DFT results

RPBE//r²SCAN+rVV10 run on rearranged form of bare C54-TiSi2(001), after adsorbing 0.6 S per nm², removal of one surface atom as Ti(g), 1.57 nm² cell (remark: not checked against measurements; a rebuilt layer, which a real surface needn't reach; an upper bound) finished: ΔE_removal at the most favorable site found, with any ligands drawn from the surface = 7.20 eV
r2SCAN run on GaP in F-43m, interstitial Ni at the perfect screw dislocation, Burgers vector 1/2⟨110⟩, line along ⟨110⟩, core structure: glide set, reconstructed with a double period, one defect per 15.4 Å of line finished: Ni nearest-neighbour distance at the dislocation core (q = 0) = 2.12 Å, net atomic charge of Ni at the dislocation core from Löwdin population analysis, charge state 0 = 0.58 e, separation between the most favourable binding site and the centre of the dislocation core in charge state 0 = 0.9 Å, ΔV/V (Voronoi) of its most favorable site in the clean core (q = 0) = 4.0 %
LAK with a full core hole on r²SCAN geometries run on amorphous gallium zinc oxide with an atomic Ga:Zn ratio of 1:5, O atom (neighbours Zn at 1.93 Å (which has 3 O), Zn at 1.97 Å (4 O), Zn at 2.01 Å (4 O), Zn at 2.02 Å (4 O); 2.79 Å from the defect) at an O vacancy (charge 0; the missing O was bonded to 5 Zn; nearest metals Zn at 1.9 Å, Zn at 2.0 Å, Zn at 2.1 Å, Zn at 2.4 Å and Zn at 2.6 Å), 1 eV broadening, energy scale calibrated to ZnO's measured peak (remark: such values missed their lab check; a learned potential made the glass) finished: rising-edge energy at 0.25 Mb in the O K-edge absorption spectrum = 531.76 eV, intensity-weighted mean energy of the O K-edge absorption (528–548 eV) = 538.55 eV, 1st peak energy in O K-XANES (of 3 peaks) = 534.1 eV, energy position of oxygen K-edge XANES peak 2 of 3 = 536.3 eV, photon energy at the 3rd of 3 O K-edge absorption maxima = 545.1 eV
LAK on r²SCAN geometries run on amorphous mixed oxide of indium, gallium and zinc in the atomic proportions 3:1:2, O atom (bonded to 3 In and 1 Ga; to 2 In and 1 Ga without the defect; 2.97 Å from the defect) at an O vacancy with one H 2.3 Å away (charge -1; as H on metal; the missing O was bonded to 3 In and 1 Ga; the metals nearest to the vacant site are Ga at 1.8 Å, In at 2.1 Å, In at 2.3 Å, In at 2.7 Å and Zn at 3.0 Å) (remark: such values missed their lab check; a learned potential made the glass; the structure isn't a minimum in HSE06; it may ionize in a larger cell; metals trap two of the electrons, and in HSE06 such forms are almost never as stable as charge +1) finished: ¹⁷O quadrupolar coupling constant C_Q = 2.50 MHz
ωB97X-D3(BJ) run on gaseous CrCp(NH2), name: amido(cyclopentadienyl)chromium finished: Hirshfeld charge q(Cr) = 0.44 e, Hirshfeld partial charge on the cyclopentadienyl (Cp) ligand = -0.19 e, Hirshfeld partial charge on the amido ligand = -0.26 e, Hirshfeld spin population on the Cr atom = 3.78, Hirshfeld spin population of the cyclopentadienyl (Cp) group = 0.19, Hirshfeld spin population on the NH2 ligand = 0.02
B3LYP-D4/C-PCM with no outer waters run on Ni(NH3)5(H2O)³⁺ (aq), octahedral, doublet finished: shortest Ni–ammine bond distance = 1.944 Å, longest Ni–N(ammonia) bond length = 2.120 Å, Ni–OH2 bond length = 2.223 Å
r²SCAN ΔSCF run on α-quartz silica in #154, complex of a copper interstitial and boron at the silicon position (Cu_i–B_Si), charge 0, atom: B with 4 O at 1.42 to 1.54 Å, part of the defect (remark: such values missed their lab check, which had only other elements) finished: ΔE_B(B 1s) relative to B_Si (q = -1) = 1.34 eV, initial-state contribution to the B 1s core-level shift relative to substitutional B on the Si site in charge state -1 = 1.43 eV, core-hole screening contribution to the B 1s binding-energy shift with respect to substitutional B_Si with charge -1 = -0.09 eV
PBEsol run on perovskite BaZrO3:Nb,N (1 Nb_Zr + 1 N_O per 8 f.u.), lowest arrangement found, stress-free, space group P4, pseudocubic axes a ≤ b ≤ c (remark: the same calculation in PBEsol on the r2SCAN+rVV10 structure missed its lab check) finished: electronic dielectric constant along a = 5.10, ε_∞ along b = 5.10, high-frequency dielectric constant along c = 5.25
BEEF-vdW on rev-vdW-DF2 geometries run on bare Pd(111), ordered monolayer of the phosphonic acid C8H19O3P (R-PO(OH)2 → RPO3H* + ½ H2, R = octyl), 3.81 molecules per nm², 1 per cell (remark: this kind of calculation missed its lab check; r2SCAN+rVV10's magnetism here may be an artefact; such changes were mostly too negative; without spin, though the layer may be magnetic) finished: ΔΦ = -0.97 eV
rev-vdW-DF2//r²SCAN+rVV10 run on Si(100)-(2×1):H with one H per dimer atom, etch step (*Si)2(*SiH)SiH + F2(g) → (*Si)2SiHF + *SiHF (F2 breaking the Si-Si dimer bond; doped with As; As in place of a subsurface Si, two bonds from the site), 1.18 nm² cell (remark: not checked against measurements; a state is metallic, and so sensitive to the k-mesh; for very heavy doping, and the dopant's effect is uncertain by about 0.1 eV) finished: product energy relative to the separated reactants = -7.37 eV
rev-vdW-DF2 run on subsurface nitrogen occupying an interstitial position in Al-terminated theta-CuAl2(001), the most weakly bound atom of an adsorbed layer of 9.6 N atoms/nm² (7 per cell), with the others left on the surface, most stable site 2.15 to 5 Å deep (remark: this method missed its lab check on pure metals; the layer reconstructs the surface, and other reconstructions may be lower; a whole plane shifted sideways, so it may depend on the slab's size; metastable, as a structure with another adatom moved lies lower; reference state: metastable, as a structure with another adatom moved lies lower) finished: energy relative to the N adatom = -0.35 eV
r2SCAN run on Mg grain boundary diffusion along the Σ9 (221)[1-10] symmetric tilt boundary in fcc Rh (remark: this method missed its lab check) finished: Mg_Rh–V_Rh pair migration barrier along [1-10] = 1.50 eV, Mg_Rh–V_Rh pair migration barrier along [11-4] = 2.04 eV, Mg interstitial(cy) migration barrier along [1-10] = 0.59 eV, Mg interstitial(cy) migration barrier along [11-4] = 1.39 eV
PBEsol ΔSCF on r²SCAN+rVV10 geometries run on O-covered Ir(111) (0.25 ML, fcc sites, 2×2), surface O atom (bonded to Ir, and to Si of the adsorbate; 0.8 Å above the adsorbate-free surface's top heavy atom) beside reacted SiMe2Cl2 (split into C2H6ClSi (on Ir and O) and Cl (on Ir)), coverage 0.98 per nm² (remark: its lab check passed, but had no case like this; other products may be lower) finished: O 1s core-level binding energy relative to E_F (calibrated against one experimental peak) = 529.74 eV
r²SCAN molecular dynamics run on aluminium fluoride (AlF3), recoiling F atom, α-AlF3 structure, bonded to 2 Al, 176-atom cell at 0 K, kicked about 3° off [-1010], 78° from pointing at a bonded neighbour, on a line that passes 0.2 Å from the F atom 3.4 Å ahead, one trajectory after a recoil of 20.6 eV finished: displacement of the primary knock-on atom from its lattice site at 340.92 fs = 3.32 Å
rev-vdW-DF2 run on β-Si3N4(0001) with 6.0 NH2 and 6.0 NH per nm², band of the wag of NH2 bonded to two Si (one mode per cell) at the reacting site after the step N-MoCl4* + NH3 → N-MoCl3(NH2)* + HCl (earlier: MoCl5 binds at N-H and loses Cl as HCl; one surface proton had also moved), 1.5 nm² cell (remark: not checked against measurements; the product may have lower forms) finished: infrared band strength per cell for out-of-plane polarisation = 7.5 km/mol
RPBE//rev-vdW-DF2 run on reaction Ru(CH3)Cp(CO)2* → RuCp(CO)2* + CH3* on Ru(0001) precovered with 10.1 O per nm², 1.59 nm² cell (remark: any barrier to entering the layer is left out; the top lies below the separated reactants or products) finished: transition-state level on the energy profile, with the gas-phase reactant as zero = 1.44 eV
RPBE on r²SCAN geometries run on H/Mo(110) at a coverage of 7.2 atoms/nm², recoil ejection of Mo from the surface, kick along the outward normal to the Mo atom, which has 10 Mo-Mo and 2 Mo-H bonds to the surface and lies 1.11 Å below the highest atom, 0.84 nm² cell at 0 K (remark: the same calculation in r2SCAN missed its lab check on differences between elements' cohesive energies) finished: energy to remove a neutral Mo atom to infinity without relaxation = 7.31 eV
ωB97M-V/SMD//B3LYP-D4 run on second transition state in the aqueous oxidation of the Si-Si bond of Si(OH)3-Si(SiH3)3 (a cluster model of silicon) by peracetic acid, 3 further explicit waters, etchant at 1 mol/L, multistep oxidation; at this point: H transfer finished: Si-Si Wiberg bond order (bond to the leaving group) = 0.81, IAO-derived charge of the silicon center = 1.54 e, IAO partial charge of the leaving silicon atom = -0.26 e
HSE06 on r²SCAN geometries run on amorphous In-Ga-Zn oxide (In:Ga:Zn = 1:3:2), Ga atom (bonded to 4 O at 1.83 to 1.89 Å) (the lower in coupling of 2 such), defect-free, quenched sample 8 (remark: such values missed their lab check; a learned potential made the glass) finished: ⁷¹Ga QCC (C_Q) = -8.1 MHz
HSE06 band edges on the r²SCAN+rVV10 line-up run on wurtzite Al0.67Sc0.33N(0001) film sandwiched between two Mo(110) electrodes under short-circuit boundary conditions, 8 cation planes thick, ordered alloy with zigzag chains of the rarer cation, bcc Mo strained to fit the film, abrupt single-domain model, with 1/3 N removed for each outermost cation at its top interface, polarized away from the top interface (remark: this method missed its lab check) finished: Schottky barrier for electrons Φ_Bn (P away from the contact) = 1.18 eV, φ_Bn at the interface where P points from the film into the electrode = 1.79 eV, Schottky barrier for holes Φ_Bp (P away from the contact) = 3.08 eV, hole injection barrier at the electrode to which the polarization points = 2.46 eV
HSE06 run on Si vacancy plus 3 H atoms near the interface of Si4O5N2 on an Si(001) substrate, 1.0 Å into the Si from interface 1 (remark: one site in one model) finished: total spin moment in charge state 0 = 1 Bohr magnetons, largest atomic Hirshfeld spin population, on Si, charge state 0 = 0.52 Bohr magnetons
r²SCAN+rVV10 run on clean (111) surface of copper, Sb atom (bonded to 3 Cu of the surface) of reacted SbI3 (split into Sb (on Cu) and 3 × I (on Cu)), coverage 1.14 per nm² (remark: other products may be lower) finished: min. Sb-Cu bond length (to surface) = 2.50 Å, longest Sb–Cu bond length to the surface = 2.51 Å, z coordinate relative to the highest non-hydrogen atom of the slab without adsorbate = 2.0 Å
r²SCAN+rVV10 run on (110) face of AlAs, otherwise bare, reaction CH3* → CH2* + H* (decomposition of an adsorbed fragment; the group's H moves to a surface Al atom that is two bonds from its site, and its C atom bonds to a surface As atom that is bonded to its site) at two bonded surface atoms (Al-CH3 and As-H), 1.36 nm² cell finished: zero-point-energy contribution to the activation barrier = -0.16 eV, zero-point correction to the reaction energy = -0.06 eV
HSE06 run on HfSiO4 in I41/amd, P on Si's site next to a vacancy of O, charge 0, spin 1/2, about Cs symmetry, nucleus: O with 1 P at 1.61 Å and 2 Hf at 2.25 to 2.31 Å, 2.25 Å from the atom with the most spin (remark: this charge is never the stable one) finished: isotropic ¹⁷O hyperfine constant A_iso = 7.85 MHz, A_dip(¹⁷O) (A∥ = A_iso + 2A_dip) = 0.50 MHz, electric quadrupole interaction constant eQV_zz/h of O-17 = -5.05 MHz, EFG asymmetry (V_xx − V_yy)/V_zz = 0.38, spin density integrated over the atom's Voronoi cell = 0.004 electrons, s-projected spin magnetization within the atom's PAW sphere = -0.001 electrons
r2SCAN run on amorphous Ga-Zn oxide (Ga:Zn = 1:1), O atom (bonded to 1 Ga and 2 Zn; 3.78 Å from the defect) at an O vacancy (charge +2; the missing O was bonded to 3 Ga; nearest metals Ga at 1.8 Å, Ga at 2.2 Å, Ga at 2.5 Å, Zn at 2.9 Å and Zn at 3.8 Å) (remark: such values missed their lab check; a learned potential made the glass; includes a lasting rearrangement of the glass) finished: ¹⁷O quadrupolar coupling constant C_Q = 5.88 MHz, electric-field-gradient (EFG) asymmetry η = 0.54
ωB97M-V/SMD//B3LYP-D4 run on aqueous reaction between the OH⁻ anion and Si(SiH3)3-H (a cluster analogue of silicon) that breaks the Si–H bond, 1 further explicit water, etchant at 1 mol/L, associative path (remark: this method missed its lab check; the change with temperature is unreliable; with so few waters the barrier may be far off) finished: maximum Gibbs energy rise from the reactants or any minimum to a later transition state at 80 °C = 57.8 kJ/mol, log10 of the Eyring rate constant per bond (s⁻¹) at 80 °C and 1 M etchant = 4.3
r2SCAN run on cubic BAs in F-43m, As on B's site next to C on As's site, charge -1, C3v symmetry, atom: the defect's C, with 3 B and 1 As as neighbours (remark: the cell may be too small; may depend on the cell's size and k-points) finished: Einstein wavenumber ν̃_E in the stiffest direction with the remaining atoms held fixed = 704 cm-1, middle principal Einstein frequency of the atom with the rest of the lattice held fixed = 704 cm-1, ν̃_E (softest axis, all other atoms fixed) = 439 cm-1
r2SCAN run on amorphous mixed oxide of indium, gallium and zinc in the atomic proportions 2:1:1, O atom (bonded to 1 In and 2 Ga; 2.88 Å from the defect) at an O vacancy holding one H (charge -1; as H on metal; the missing O was bonded to 1 In, 1 Ga and 1 Zn; nearest metals Ga at 1.5 Å, In at 1.8 Å, Zn at 2.1 Å, In at 3.6 Å and In at 3.6 Å) (remark: not checked against measurements; a learned potential made the glass; it may ionize in a larger cell; metals trap two of the electrons, and in HSE06 such forms are almost never as stable as charge +1; without the cell's charged background, about 0.2 eV higher per unit of positive charge; with the core hole its sign may differ) finished: initial-state O 1s core-level binding energy shift relative to the O average in the defect-free film = 0.08 eV, initial-state ΔBE(O 1s) vs. the same atom without the defect = -0.22 eV
optB88-vdW//rev-vdW-DF2 run on the reaction SiH2I2* → SiH2I* + I* on Ni/Si-terminated NiSi(111) precovered with 1.9 acac per nm², 1.54 nm² cell, acac: acetylacetonate (remark: the same calculation in rev-vdW-DF2 missed its lab check on clean surfaces' barriers; no saddle was found on the path) finished: proposed-path barrier height above the adsorbed initial state = 0.21 eV, highest energy on the proposed pathway, referenced to products adsorbed on separate slabs = 1.38 eV
r2SCAN run on La atom occupying an W site in amorphous W36Si14N50, mean over sites (remark: not checked against measurements; a learned potential made the glass; only 1 site gave a value; sites were chosen for an easy hop of the host's atom) finished: attractive interaction energy with a neighbouring W vacancy (negative if repulsive) = 1.49 eV, E_m (hop into adjacent W vacancy) = 0.63 eV
r²SCAN with HSE06 band edges run on zincblende boron phosphide, gold at the boron position (Au_B) (remark: a charge may not be stable) finished: max. stable charge state q = 2 e
ωB97X-D3(BJ) run on reactant complex of the gas-phase ligand exchange Hf(N(CH3)2)4 + SiH2I2 → Hf(N(CH3)2)3I + SiH2IN(CH3)2, singlet finished: ΔS with respect to the free reactants at 298 K and 1 bar = -214.3 J/(mol K), r(Hf–Si) for the extra bond linking the two reactants = 2.99 Å, MBO(Hf–Si) for the additional bond between reactants 1 and 2 = 0.17, r(Hf–H) for the extra bond linking the two reactants = 2.36 Å, MBO(Hf–H) for the additional bond between reactants 1 and 2 = 0.19, sum of Hirshfeld charges on the atoms of the first reactant = 0.29 e